Computed values

Calculations on the neutral Pt_Al defect (site 1 of 3) in Sr2Pt3PdAl4 in P-4m2 (30-atom cell, from the pure elements) with hybrid DFT (HSE06) (remark: doubtful: it includes the strain energy of another functional's geometry) yield a defect formation energy of 0.73 eV.
Calculations on the (100) surface of YGe in Pnma (3.9 Å film) with DFT (LDA) yield a vacuum work function of 2.96 eV.
Calculations on L12 Mn3Sb in Pm-3m with DFT (r2SCAN) yield a total magnetic moment per atom of 2.84 μ_B/atom.
With MACE-MPA-0+D3(BJ) (machine-learned potential), we obtain for a sheet of GeP in P-3m1 (3 layers) an energy of cleavage of 0.60 J/m2.
With DFT (PBEsol), we obtain for Pd3Ni7 in C2/m a lowest zone-center optical phonon frequency (negative if imaginary) of 97.14 cm⁻¹.
With DFT (r2SCAN), we obtain for the (111) face of Nb2Ru6B in Fm-3m (13.6 Å film) a density of states N(E) averaged over approximately EF ± 0.2 eV of 0.881 states/eV per atom.
Calculations on a sheet of Ge2SeTe in R3m (1 layer) with hybrid DFT (HSE06) yield a theoretical band-gap energy of 1.05 eV.
Calculations on Sc4Te3Se3 in C2 with OFR2 (remark: doubtful) yield an effective mass of electrons of 1.06 m0.
With SevenNet-0 (machine-learned potential), we obtain for YAl2InN4 in C2/m a heat of formation of -0.86 eV per atom.
With hybrid DFT (HSE06), we obtain for Ag2Ga2S3O in C2 a mixing energy relative to AgGaS2 and AgGaO2 in the I-42d structure of 29.29 meV/atom.
With DFT (r2SCAN), we obtain for the Cu_Fe defect (site 2 of 5) in Fe7CoB4 in Amm2 (1 in 21) a substitutional energy of 1.03 eV.
Calculations on Cd6TeS4Se in Cm with DFT (LDA) (remark: doubtful: it includes the strain energy of another functional's geometry) yield a mixing energy relative to Cd6S5Se and Cd6Te5Se in the Cm structure of 17.68 meV/atom.
With DFT (PBEsol), we obtain for a neutral Sb-on-Te antisite in AuSbTe2 in Cmmm (32-atom cell, from the pure elements) (remark: doubtful) a defect formation energy of -0.11 eV.
With DFT (r2SCAN), we obtain for a neutral C interstitial in Ta6Mo5Co in Immm (24-atom cell) a max. displacement of host atoms of 0.313 Å.
With DFT (r2SCAN), we obtain for the (110) surface of Sr2V2O7 in C2/m (17.6 Å film) a surface energy γ of 0.58 J/m2.
Calculations on HfAlC2 in P4/mmm with DFT (PBEsol) yield a heat of formation of -0.07 eV per atom.
With HISS, we obtain for Ti4CuBi2 in I4/mcm a theoretical band-gap energy of 0.00 eV.
Experiment gives Cr2O3 (eskolaite, R-3c) a band gap of 3.5 eV. Calculations on Cr2O3 in Immm with DFT (PBEsol) (remark: not the ground state) yield a theoretical band-gap energy of 0.00 eV.
Calculations on the (11-20) face of WC-type ZrSe (21.2 Å film) with DFT (LDA) yield a theoretical band-gap energy of 0.00 eV.
Calculations on a sheet of HfSnS4 in P2_1/m (1 layer) with SCAN yield an ionisation energy of 6.90 eV.
With r2SCAN+SOC, we obtain for the (010) face of Pd6AuZn2 in Fmmm (10.9 Å film) (remark: doubtful: it includes the strain energy of another functional's geometry) a surface energy γ of 1.65 J/m2.
With DFT (r2SCAN), we obtain for the (010) face of MgSiPAs in Cc (12.4 Å film) a CBM depth below vacuum of 4.25 eV.
Calculations on the (010) face of Ga5AlP4As2 in Cm (17.5 Å film) with DFT (LDA) (remark: doubtful: it includes the strain energy of another functional's geometry) yield a surface energy γ of 0.86 J/m2.
With MGGAC, we obtain for the (101) face of Sc5RhIn4 in P4/mmm (12.5 Å film) a theoretical band-gap energy of 0.00 eV.
Calculations on the (010) face of In2Al3As5 in Cm (4.1 Å film) with DFT (r2SCAN) yield a theoretical lowest direct band-gap energy E_dir of 2.268 eV.
With BEEF-vdW, we obtain for CdSnBiSb in I2_12_12_1 (remark: doubtful: it includes the strain energy of another functional's geometry) a heat of formation of 0.03 eV per atom.
Calculations on Fe substituting for Mn in MnCo2Al in Fm-3m (1 in 8) with DFT (r2SCAN) yield a density of states N(E) averaged over approximately EF ± 0.4 eV of 0.680 states/eV per atom, a DOS spin polarization near EF of 18.62 %, a cell spin magnetic moment of 34.04 μ_B and a maximum atom-resolved spin moment of 2.955 μ_B.
With DFT (r2SCAN), we obtain for the neutral Vac_Al defect in LaTi2AlO6 in Pmc2_1 (40-atom cell) a density of states N(E) averaged over approximately EF ± 0.4 eV of 0.387 states/eV per atom.
With DFT (r2SCAN), we obtain for a (101) film of LaPd4In2 (about 9 Å thick (on the ordered crystal's own axes), with Cd for the outermost In) a density of states N(E) averaged over approximately EF ± 0.2 eV of 0.545 states/eV per atom.
With r2SCAN+rVV10+SOC, we obtain for the Ag_Bi defect (3-fold site) in laitakarite (Bi4Se3) (1 in 16) (remark: doubtful: it includes the strain energy of another functional's geometry) a substitutional energy of 1.17 eV.
With DFT (r2SCAN), we obtain for HfTa3Si2 in Fmm2 a density of states N(E) averaged over approximately EF ± 0.4 eV of 0.513 states/eV per atom.
Calculations on the (110) face of Sc4CoNi3 in P4/mmm (11.0 Å film) with hybrid DFT (HSE06) yield a total magnetic moment per atom of 0.15 μ_B/atom.